## tetragonal Li1 N1 Sr2 Te1 (P4/mmm, tetragonal)
HSE06 results
effective mass of electrons: 0.27 m_e